Computed values

| Crystal | Space group | Functional | Result |
|---|---|---|---|
| α-PbO2-type GeO2 | - | AFQMC on cohesion (against r2SCAN) | change in cohesive energy on going from DFT to auxiliary-field QMC 0.04 eV atom⁻¹ |
| Na4TiO4 | P-1 | DFT-r2SCAN | theoretical density 2.72 g/cc; E_hull (compound itself excluded from the hull) -63 meV per atom; atomization energy per atom 4.58 eV atom⁻¹ |
| six-layer hexagonal BaRuO3 | - | DFT-r2SCAN | K0 147 GPa |
| SrSnS3 | Pnma, #62 | HSE06+D3 | magnetic moment per atom 0.00 Bohr magnetons per atom |
| FePd12Sn3(001) | P4/mmm, #123 | DFT-r2SCAN | surface formation energy 1.50 J/m2 |
| LiAuS | Fddd | DFT-r2SCAN | magnetic moment per atom 0.00 Bohr magnetons per atom |
| Na2Ni3O5 | P-1, #2 | r2SCAN+U | heat of formation -1.32 eV atom⁻¹ |
| GeSi2O6 | C2 | AFQMC on cohesion (against r2SCAN) | change in cohesive energy on going from DFT to auxiliary-field QMC 0.02 eV atom⁻¹ |